Task: estimate the HSE06 ΔSCF on r2SCAN geometries result for a Ga atom (neighbours O at 1.83, 1.88 and 1.89 Å; H at 1.58 Å; nearest metal In at 3.07 Å; 1.58 Å from the defect) at an O vacancy holding two H (charge 0; as two H on metals; the missing O was bonded to 2 In and 2 Ga; nearest metals Ga at 1.6 Å, Ga at 1.9 Å, In at 2.9 Å, In at 3.4 Å and In at 3.5 Å) in a-In–Ga–Zn–O with cation ratio In:Ga:Zn = 3:2:1 (remark: not checked against measurements; a learned potential made the glass; includes a lasting rearrangement of the glass).
Answer: core-level Ga 2p binding-energy shift (relative to its element's mean in the defect-free film) 0.11 eV